Computed values

A C atom (in C7H12NOZr; bonded to H, 2 C and Zr; one of 5 alike) of the adsorbed product of the step O-Zr(C5H5)(NMe2)2* + H2O → O-Zr(C5H5)(NMe2)(OH)* + HNMe2 (earlier: ZrCp(NMe2)3 binds at O-H and loses NMe2 as HNMe2) on hydroxylated hexagonal La2O3(0001), with 10.0 OH per nm² (coverage 0.83 per nm²) was studied in r2SCAN on r2SCAN+rVV10 geometries (remark: one of several forms of this termination; the surface is metastable, as it has a lower form; the product may have lower forms), where its ground-state QTAIM charge of C equals -0.15 e and its initial-state C 1s CLS range over like atoms (max − min) equals 0.08 eV.

A C atom (in C2H5; bonded to 3 H and C; one of 3 alike) of reacted AlEt3 (split into Al (on N) and 3 × C2H5 (on Si)) on bare (0001)-oriented β-Si3N4 surface (coverage 0.67 per nm²) was studied in PBEsol ΔSCF on r2SCAN+rVV10 geometries (remark: not checked against measurements; the surface is metastable, as it has a lower form; other products may be lower), where its E_B(C 1s) − E_B(C 1s of C bonded to 3 H and C in gaseous AlEt3) equals -0.58 eV.

a lone manganese (Mn) atom on free-standing pristine monolayer 1H-WSe2, lattice stretched 6% in both in-plane directions was studied in r2SCAN+rVV10 (remark: not checked against measurements; assumes that the spin changes freely), where its permeation barrier across the sheet, referenced to the lowest-energy site equals 1.27 eV.

Within ωB97M-V/SMD//B3LYP-D4, the first intermediate on the OH⁻ route, with N(CH3)4⁺, for aqueous cleavage of the Si–Ge bond of SiH(GeH3)2–GeH3 (cluster model of SiGe) (3 further explicit waters, etchant at 1 mol/L, its parts already together, associative path; at this point: adduct) is found to have a Wiberg bond order between the central Si and the leaving Ge of 0.96, an IAO net charge q(Si) of the central atom of 0.60 e, an IAO atomic charge on the departing Ge atom of 0.18 e and a WBI of the newly formed Si–O bond of 0.53.

Interstitial Cl in ZrSiO4 [I41/amd] was studied in G0W0@r2SCAN + r2SCAN relaxation energies (remark: a lower state may be missing; the carriers may be the host's own; a charge may not be stable; the host's gap may be too narrow; not converged with the cell's size; not checked against measurements), where its (1-/2-) level relative to the valence band maximum equals 6.51 eV.

An O atom (bonded to 1 In and 3 Zn; 3.48 Å from the defect) at interstitial H (charge +1; as a hydroxyl; nearest metals Zn at 2.4 Å, In at 2.5 Å, Zn at 2.5 Å, In at 2.6 Å and Zn at 3.0 Å) in amorphous In-Zn oxide (In:Zn = 1:3) was studied in r2SCAN meta-GGA (remark: not checked against measurements; a learned potential made the glass; without the cell's charged background, about 0.2 eV higher per unit of positive charge; with the core hole its sign may differ), where its initial-state O 1s core-level binding energy shift relative to the O average in the defect-free film equals 0.12 eV and its ΔE_B(O 1s, initial state) with respect to the same site in the defect-free cell equals 0.14 eV.

Within r2SCAN ΔSCF on r2SCAN+rVV10 geometries, an O atom (bonded to C; accepting an H bond from O) of intact adsorbed hexafluoroacetylacetone (enol) on bare Cu2O(111) (coverage 0.81 per nm²) (remark: not checked against measurements; another termination may be more stable; the surface is metastable, as it has a lower form; includes a rearrangement of the slab; at best metastable, as a reacted form is lower) is found to have an initial-state part of the O 1s shift (relative to O bonded to C in gaseous Hhfac) of -0.77 eV.

Within r2SCAN meta-GGA, an In atom (neighbours O at 2.06, 2.10, 2.12, 2.18 and 2.23 Å; nearest metal Zn at 3.11 Å; 2.41 Å from the defect) at an O vacancy holding one H (charge 0; as H on metal; the missing O was bonded to 1 In and 3 Zn; nearest metals Zn at 2.0 Å, Zn at 2.3 Å, Zn at 2.3 Å, In at 2.4 Å and Zn at 2.7 Å) in amorphous In-Zn-O with In:Zn = 1:2 (remark: not checked against measurements; a learned potential made the glass; it may ionize in a larger cell; this method's Ga and In couplings were 30 to 70% too small in two measured radicals; the isotropic part lacks core polarization; this form is never the stable one in HSE06) is found to have a ¹¹⁵In isotropic hyperfine coupling constant of 28.7 MHz, a ¹¹⁵In hyperfine interaction along the principal axis of weakest coupling of 24.5 MHz, a ¹¹⁵In hyperfine coupling tensor principal component (intermediate in magnitude) of 25.9 MHz and a largest-magnitude principal value of the ¹¹⁵In hyperfine tensor of 35.6 MHz.

the reaction Ni(acac)2* → Ni(CH3C(O)CHC(CH2)O)(acac)* + H* on Ni/Si-terminated NiSi(111) precovered with 3.9 CH3 per nm² (1.54 nm² cell, acac: acetylacetonate) was studied in harmonic transition-state theory on rev-vdW-DF2 (remark: this method missed its lab check on clean surfaces' barriers; any barrier to entering the layer is left out; may be too fast, as any rise to the separated fragments isn't counted), where its log10(reaction probability per collision from the gas) at 300 °C, site blocking by the layer ignored equals -4.7.

The B_{Mg}-N_{O} associate in B1 magnesia (charge +1, spin 1/2, about Cs symmetry, nucleus: Mg with 5 O at 2.04 to 2.13 Å and 1 N at 2.25 Å, 2.25 Å from the atom with the most spin, mean of 2 alike) was studied in r2SCAN on HSE06 geometries (remark: this charge is never the stable one; the isotropic part lacks core polarization), where its isotropic HFCC of magnesium-25 equals 2.06 MHz and its ²⁵Mg axial hyperfine parameter b (A∥ = a + 2b) equals -0.58 MHz.

a near-interface Si dangling bond with three O neighbours in SiO2/Si(001) (model 2) (2.6 Å into the amorphous SiO2 from interface 1, total charge 0, reaction: Si-F + H2O → Si-OH + HF) was studied in RPBE (remark: one path at one site in one model; not checked against measurements), where its energy of the reaction's starting structure, taking the isolated uncharged passivated site plus H2O in vacuum as zero equals 0.08 eV, its ΔE_TS relative to a lone neutral passivated DB and H2O gas equals 1.99 eV and its relative energy of the final state (zero = neutral passivated site alone + H2O gas) equals 1.23 eV.

Within r2SCAN+rVV10, anatase TiO2 with 1 In for Ti and 1 interstitial H in 16 formula units (lowest arrangement found, stress-free, space group Pm) (remark: not checked against measurements) is found to have an In-site ECoN of 5.8, a largest indium shift from the ideal position of 0.03 Å, a largest oxygen shift from the ideal position of 0.39 Å, an average distance from H to its bonded neighbors of 0.976 Å, a shortest H–ligand distance of 0.976 Å and a H-site ECoN of 1.

Within PBEsol on HSE06 geometries, the Hf_{Al}-H_{i} associate in sapphire (aluminum oxide) (charge -1, spin 1/2, about C1 symmetry, nucleus: O with 3 Al at 1.81 to 1.91 Å and 1 Hf at 2.09 Å, 2.09 Å from the atom with the most spin) (remark: the sign means little, as η is near 1) is found to have an electric quadrupole interaction constant eQV_zz/h of O-17 of 2.45 MHz.

The reaction O-H* + AlMe3 → O-AlMe2* + CH4 (first ligand exchange) on hydroxylated w-ZnO(10-10) (3.0 terminal OH, 3.0 bridging OH and 3.0 H2O per nm²) (1.34 nm² cell) was studied in r2SCAN+rVV10, where its ZPE contribution to the surface reaction barrier E_a, referenced to the adsorbed reactant equals -0.10 eV, its zero-point energy correction to the transition-state energy relative to the separated reactants equals -0.03 eV, its change in the pre-reaction adsorption energy on including ZPE equals 0.07 eV and its ZPE(separated products) − ZPE(separated reactants) equals 0.03 eV.

Within r2SCAN+rVV10//rev-vdW-DF2, the reaction AlCl3* → AlCl2* + Cl* on Al/Ir-terminated IrAl(110) precovered with 2.9 CH2CHCH2 per nm² (1.02 nm² cell) (remark: the same calculation in rev-vdW-DF2 missed its lab check on clean surfaces' barriers; the saddle has no imaginary mode on a rigid slab; the clean surface's value is doubtful) is found to have a change in apparent activation energy relative to the clean surface, both measured from the gas phase of -0.11 eV.

A Cl atom (bonded to W, and to 2 Co of the surface; one of 3 alike) of intact adsorbed WCl5 on clean (0001) surface of cobalt (coverage 1.19 per nm²) was studied in PBEsol ΔSCF on r2SCAN+rVV10 geometries (remark: its lab check passed, but had no case like this), where its BE(Cl 2p3/2) relative to the Fermi edge with single-line experimental calibration equals 199.08 eV.